SnSi5 (I-4m2, tetragonal) by HSE06@PBE → calculated band-gap energy 0.82 eV
Si2NbTa2C5 (Imm2) by GGA-PBE → volume 10.3 A^3/atom